DFT results

Calculations on a neutral Sc vacancy (site 4 of 4) in YSc4InN6 (Pm) (24-atom cell) with DFT (PBEsol) (remark: doubtful) yield a net magnetic moment of the simulation cell (spin only) of 0.313 Bohr magnetons and a max. atomic spin moment ms of 0.201 Bohr magnetons.
Calculations on Cd replacing In (CdIn) (site 2 of 2) in monoclinic Y₂ScIn₃Se₆ (C2/m) (substituted fraction x = 1/12) with r²SCAN+rVV10 (remark: doubtful: the moment doesn't fit the electron count, so bands are partly filled on this k-mesh) yield a net magnetic moment of the simulation cell (spin only) of 0.750 Bohr magnetons and a max. atomic spin moment ms of 0.296 Bohr magnetons.